We ran LAK on r2SCAN geometries on a Ga atom (bonded to 4 O; 3.51 Å from the defect) at an O vacancy (charge 0; the missing O was bonded to 2 In and 1 Zn; nearest metals Zn at 1.6 Å, In at 1.9 Å, In at 2.5 Å, Ga at 3.0 Å and Ga at 3.5 Å) in low-density a-InGaZnO4 (ρ = 4.75 g/cm³) (remark: such values missed their lab check; a learned potential made the glass) and found that its ⁷¹Ga quadrupole coupling constant (C_Q) is -22.0 MHz.